Calculated properties

Task: estimate the PBEsol + Boltzmann transport with a constant relaxation time result for SrHgSn (P63mc) (r2SCAN structure) (remark: the same calculation in r2SCAN missed its lab check on Hall coefficients for a constant mean free path).
Answer: ordinary Hall coefficient R0 at 295 K in a weak field parallel to a (negative for electron-like carriers) -21.5 ×10⁻¹⁰ m³/C, 295 K low-field ordinary Hall coefficient (B along c, electrons negative, holes positive) -73.1 ×10⁻¹⁰ m³/C and orientationally averaged weak-field ordinary Hall coefficient at 295 K -38.7 ×10⁻¹⁰ m³/C

Q: What does r²SCAN + SOC + Boltzmann transport with a constant relaxation time give for TaNi2Te2 (Pnma) (r2SCAN structure, axes b < a < c) (remark: the same calculation in r2SCAN missed its lab check on Hall coefficients for a constant mean free path; without dispersion, so weakly bound layers or chains may lie too far apart; the mean Hall coefficient's sign depends on the scattering that is assumed; so anisotropic that a polycrystal's value can lie far from the mean; numerically unsure, as it hardly conducts in one direction)?
A: The ordinary Hall coefficient R0 at 295 K in a weak field parallel to a (negative for electron-like carriers) is 0.397 ×10⁻¹⁰ m³/C, the ordinary Hall effect (OHE) coefficient in a weak b-axis magnetic field at 295 K (negative for electrons) is -8.11 ×10⁻¹⁰ m³/C, the 295 K low-field ordinary Hall coefficient (B along c, electrons negative, holes positive) is 6.92 ×10⁻¹⁰ m³/C and the orientationally averaged weak-field ordinary Hall coefficient at 295 K is -0.265 ×10⁻¹⁰ m³/C.

Q: What does LAK + Boltzmann transport with a constant mean free path give for fluorite-type AuGa2 (r2SCAN structure) (remark: the same calculation in r2SCAN missed its lab check)?
A: The low-field Hall coefficient R0 at T = 295 K is 2.05 ×10⁻¹⁰ m³/C.

Task: estimate the PBEsol + Boltzmann transport with a constant mean free path result for CaPd2Ge2 (I4/mmm) (r2SCAN structure) (remark: the same calculation in r2SCAN missed its lab check).
Answer: ordinary Hall coefficient R0 at 295 K in a weak field parallel to a (negative for electron-like carriers) 0.376 ×10⁻¹⁰ m³/C, 295 K low-field ordinary Hall coefficient (B along c, electrons negative, holes positive) 0.992 ×10⁻¹⁰ m³/C and orientationally averaged weak-field ordinary Hall coefficient at 295 K 0.581 ×10⁻¹⁰ m³/C

Task: estimate the r²SCAN + Boltzmann transport with a constant relaxation time result for Cu2GeS3 (copper germanium sulphide) (Imm2) (r2SCAN structure, axes a < c < b) (remark: this method missed its lab check on Hall coefficients for a constant mean free path; its Fermi surface is small, so slight doping could change this greatly; it has a gap, or nearly one, in some functional, so may be no metal; a component's sign depends on the scattering that is assumed; so anisotropic that a polycrystal's value can lie far from the mean).
Answer: ordinary Hall coefficient R0 at 295 K in a weak field parallel to a (negative for electron-like carriers) -1410 ×10⁻¹⁰ m³/C, ordinary Hall effect (OHE) coefficient in a weak b-axis magnetic field at 295 K (negative for electrons) -307 ×10⁻¹⁰ m³/C, 295 K low-field ordinary Hall coefficient (B along c, electrons negative, holes positive) -1240 ×10⁻¹⁰ m³/C and orientationally averaged weak-field ordinary Hall coefficient at 295 K -984 ×10⁻¹⁰ m³/C

Q: What does HSE06 + Boltzmann transport with a constant mean free path give for Ni2Ge (Pnma) (r2SCAN structure, axes b < a < c) (remark: the same calculation in r2SCAN missed its lab check; the mean Hall coefficient's sign depends on the scattering that is assumed)?
A: The ordinary Hall coefficient R0 at 295 K in a weak field parallel to a (negative for electron-like carriers) is -0.287 ×10⁻¹⁰ m³/C, the ordinary Hall effect (OHE) coefficient in a weak b-axis magnetic field at 295 K (negative for electrons) is -2.27 ×10⁻¹⁰ m³/C, the 295 K low-field ordinary Hall coefficient (B along c, electrons negative, holes positive) is -0.584 ×10⁻¹⁰ m³/C and the orientationally averaged weak-field ordinary Hall coefficient at 295 K is -1.05 ×10⁻¹⁰ m³/C.

Q: What does LAK + Boltzmann transport with a constant relaxation time give for Zr5Sb3As (P63/mcm) (r2SCAN structure) (remark: the same calculation in r2SCAN missed its lab check on Hall coefficients for a constant mean free path; a component's sign depends on the scattering that is assumed)?
A: The ordinary Hall coefficient R0 at 295 K in a weak field parallel to a (negative for electron-like carriers) is -6.46 ×10⁻¹⁰ m³/C, the 295 K low-field ordinary Hall coefficient (B along c, electrons negative, holes positive) is -0.701 ×10⁻¹⁰ m³/C and the orientationally averaged weak-field ordinary Hall coefficient at 295 K is -4.54 ×10⁻¹⁰ m³/C.

Q: What does r²SCAN + Boltzmann transport with a constant relaxation time give for RhHg2 (P4/mmm) (r2SCAN structure) (remark: this method missed its lab check on Hall coefficients for a constant mean free path; a component's sign depends on the scattering that is assumed)?
A: The ordinary Hall coefficient R0 at 295 K in a weak field parallel to a (negative for electron-like carriers) is -1.96 ×10⁻¹⁰ m³/C, the 295 K low-field ordinary Hall coefficient (B along c, electrons negative, holes positive) is -0.387 ×10⁻¹⁰ m³/C and the orientationally averaged weak-field ordinary Hall coefficient at 295 K is -1.44 ×10⁻¹⁰ m³/C.

Task: estimate the LAK + Boltzmann transport with a constant mean free path result for CsHg (P-1) (r2SCAN structure, axes a < b < c) (remark: the same calculation in r2SCAN missed its lab check; the mean Hall coefficient's sign depends on the scattering that is assumed).
Answer: orientationally averaged weak-field ordinary Hall coefficient at 295 K 1.50 ×10⁻¹⁰ m³/C

Q: What does PBEsol + Boltzmann transport with a constant mean free path give for CsHg2 (Imma) (r2SCAN structure, axes a < b < c) (remark: the same calculation in r2SCAN missed its lab check; a component's sign depends on the scattering that is assumed)?
A: The ordinary Hall coefficient R0 at 295 K in a weak field parallel to a (negative for electron-like carriers) is -4.37 ×10⁻¹⁰ m³/C, the ordinary Hall effect (OHE) coefficient in a weak b-axis magnetic field at 295 K (negative for electrons) is -3.41 ×10⁻¹⁰ m³/C, the 295 K low-field ordinary Hall coefficient (B along c, electrons negative, holes positive) is 2.53 ×10⁻¹⁰ m³/C and the orientationally averaged weak-field ordinary Hall coefficient at 295 K is -1.75 ×10⁻¹⁰ m³/C.

Task: estimate the r²SCAN + SOC + Boltzmann transport with a constant mean free path result for auricupride (Cu3Au) (r2SCAN structure) (remark: the same calculation in r2SCAN missed its lab check; the mean Hall coefficient's sign depends on the scattering that is assumed).
Answer: low-field Hall coefficient R0 at T = 295 K -0.090 ×10⁻¹⁰ m³/C

Q: What does r²SCAN + SOC + Boltzmann transport with a constant relaxation time give for YRuSi (Pnma) (r2SCAN structure, axes b < a < c) (remark: the same calculation in r2SCAN missed its lab check on Hall coefficients for a constant mean free path; so anisotropic that a polycrystal's value can lie far from the mean)?
A: The ordinary Hall coefficient R0 at 295 K in a weak field parallel to a (negative for electron-like carriers) is 1.01 ×10⁻¹⁰ m³/C, the ordinary Hall effect (OHE) coefficient in a weak b-axis magnetic field at 295 K (negative for electrons) is 9.11 ×10⁻¹⁰ m³/C, the 295 K low-field ordinary Hall coefficient (B along c, electrons negative, holes positive) is 4.04 ×10⁻¹⁰ m³/C and the orientationally averaged weak-field ordinary Hall coefficient at 295 K is 4.72 ×10⁻¹⁰ m³/C.

Q: What does r²SCAN + SOC + Boltzmann transport with a constant mean free path give for CaCu2Sn2 (C2/m) (r2SCAN structure, axes b < c < a) (remark: the same calculation in r2SCAN missed its lab check)?
A: The orientationally averaged weak-field ordinary Hall coefficient at 295 K is 2.23 ×10⁻¹⁰ m³/C.

Task: estimate the PBEsol + Boltzmann transport with a constant relaxation time result for LiPt3B (P-62m) (r2SCAN structure) (remark: the same calculation in r2SCAN missed its lab check on Hall coefficients for a constant mean free path; so anisotropic that a polycrystal's value can lie far from the mean).
Answer: ordinary Hall coefficient R0 at 295 K in a weak field parallel to a (negative for electron-like carriers) 1.48 ×10⁻¹⁰ m³/C, 295 K low-field ordinary Hall coefficient (B along c, electrons negative, holes positive) -1.93 ×10⁻¹⁰ m³/C and orientationally averaged weak-field ordinary Hall coefficient at 295 K 0.339 ×10⁻¹⁰ m³/C

Q: What does PBEsol + Boltzmann transport with a constant mean free path give for ScNiC2 (P4/nmm) (r2SCAN structure) (remark: the same calculation in r2SCAN missed its lab check; the mean Hall coefficient's sign depends on the scattering that is assumed)?
A: The ordinary Hall coefficient R0 at 295 K in a weak field parallel to a (negative for electron-like carriers) is -0.276 ×10⁻¹⁰ m³/C, the 295 K low-field ordinary Hall coefficient (B along c, electrons negative, holes positive) is 0.406 ×10⁻¹⁰ m³/C and the orientationally averaged weak-field ordinary Hall coefficient at 295 K is -0.049 ×10⁻¹⁰ m³/C.

Task: estimate the PBEsol + Boltzmann transport with a constant mean free path result for OsGe2 (osmium digermanide) (C2/m) (r2SCAN structure, axes b < c < a) (remark: the same calculation in r2SCAN missed its lab check; it has a gap, or nearly one, in some functional, so may be no metal; a component's sign depends on the scattering that is assumed; so anisotropic that a polycrystal's value can lie far from the mean).
Answer: orientationally averaged weak-field ordinary Hall coefficient at 295 K -2.09 ×10⁻¹⁰ m³/C

Q: What does r²SCAN + SOC + Boltzmann transport with a constant mean free path give for AuPb3 (I-42m) (r2SCAN structure) (remark: the same calculation in r2SCAN missed its lab check; a component's sign depends on the scattering that is assumed)?
A: The ordinary Hall coefficient R0 at 295 K in a weak field parallel to a (negative for electron-like carriers) is -3.36 ×10⁻¹⁰ m³/C, the 295 K low-field ordinary Hall coefficient (B along c, electrons negative, holes positive) is -0.941 ×10⁻¹⁰ m³/C and the orientationally averaged weak-field ordinary Hall coefficient at 295 K is -2.56 ×10⁻¹⁰ m³/C.

Task: estimate the HSE06 + Boltzmann transport with a constant relaxation time result for ZrP2 (zirconium diphosphide) (Pnma) (r2SCAN structure, axes b < a < c) (remark: the same calculation in r2SCAN missed its lab check on Hall coefficients for a constant mean free path; the mean Hall coefficient's sign depends on the scattering that is assumed; so anisotropic that a polycrystal's value can lie far from the mean).
Answer: ordinary Hall coefficient R0 at 295 K in a weak field parallel to a (negative for electron-like carriers) 35.7 ×10⁻¹⁰ m³/C, ordinary Hall effect (OHE) coefficient in a weak b-axis magnetic field at 295 K (negative for electrons) -22.9 ×10⁻¹⁰ m³/C, 295 K low-field ordinary Hall coefficient (B along c, electrons negative, holes positive) 11.2 ×10⁻¹⁰ m³/C and orientationally averaged weak-field ordinary Hall coefficient at 295 K 7.99 ×10⁻¹⁰ m³/C

Q: What does r²SCAN + Boltzmann transport with a constant mean free path give for BaCu2Sb2 (P4/nmm) (r2SCAN structure) (remark: this method missed its lab check; so anisotropic that a polycrystal's value can lie far from the mean)?
A: The ordinary Hall coefficient R0 at 295 K in a weak field parallel to a (negative for electron-like carriers) is 7.41 ×10⁻¹⁰ m³/C, the 295 K low-field ordinary Hall coefficient (B along c, electrons negative, holes positive) is 2.19 ×10⁻¹⁰ m³/C and the orientationally averaged weak-field ordinary Hall coefficient at 295 K is 5.67 ×10⁻¹⁰ m³/C.

Q: What does PBEsol + Boltzmann transport with a constant relaxation time give for Nb2OsB2 (P4/mnc) (r2SCAN structure) (remark: the same calculation in r2SCAN missed its lab check on Hall coefficients for a constant mean free path)?
A: The ordinary Hall coefficient R0 at 295 K in a weak field parallel to a (negative for electron-like carriers) is 3.73 ×10⁻¹⁰ m³/C, the 295 K low-field ordinary Hall coefficient (B along c, electrons negative, holes positive) is -5.99 ×10⁻¹⁰ m³/C and the orientationally averaged weak-field ordinary Hall coefficient at 295 K is 0.492 ×10⁻¹⁰ m³/C.

Task: estimate the r²SCAN + SOC + Boltzmann transport with a constant mean free path result for NbS3-HP (P21/m) (r2SCAN structure, axes b < a < c) (remark: the same calculation in r2SCAN missed its lab check; without dispersion, so weakly bound layers or chains may lie too far apart; a component's sign depends on the scattering that is assumed; so anisotropic that a polycrystal's value can lie far from the mean; numerically unsure, as it hardly conducts in one direction).
Answer: orientationally averaged weak-field ordinary Hall coefficient at 295 K -24.8 ×10⁻¹⁰ m³/C

Task: estimate the PBEsol + Boltzmann transport with a constant mean free path result for rutile niobium(IV) oxide (P42/mnm) (r2SCAN structure) (remark: the same calculation in r2SCAN missed its lab check; the lattice has imaginary phonons at 295 K in one or more functionals; so anisotropic that a polycrystal's value can lie far from the mean).
Answer: ordinary Hall coefficient R0 at 295 K in a weak field parallel to a (negative for electron-like carriers) -1.67 ×10⁻¹⁰ m³/C, 295 K low-field ordinary Hall coefficient (B along c, electrons negative, holes positive) 0.382 ×10⁻¹⁰ m³/C and orientationally averaged weak-field ordinary Hall coefficient at 295 K -0.988 ×10⁻¹⁰ m³/C

Q: What does HSE06 + Boltzmann transport with a constant relaxation time give for LaIrIn2 (Cmcm) (r2SCAN structure, axes a < c < b) (remark: the same calculation in r2SCAN missed its lab check on Hall coefficients for a constant mean free path; the mean Hall coefficient's sign depends on the scattering that is assumed)?
A: The ordinary Hall coefficient R0 at 295 K in a weak field parallel to a (negative for electron-like carriers) is -2.42 ×10⁻¹⁰ m³/C, the ordinary Hall effect (OHE) coefficient in a weak b-axis magnetic field at 295 K (negative for electrons) is 4.05 ×10⁻¹⁰ m³/C, the 295 K low-field ordinary Hall coefficient (B along c, electrons negative, holes positive) is 0.602 ×10⁻¹⁰ m³/C and the orientationally averaged weak-field ordinary Hall coefficient at 295 K is 0.744 ×10⁻¹⁰ m³/C.

Q: What does PBEsol + Boltzmann transport with electron-phonon scattering give for fcc caesium (remark: the same calculation in r2SCAN missed its lab check on Hall coefficients for a constant mean free path)?
A: The low-field Hall coefficient R0 at T = 295 K is -5.19 ×10⁻¹⁰ m³/C and the 295 K carrier Hall mobility (phonon scattering only) is 22 cm²/(V s).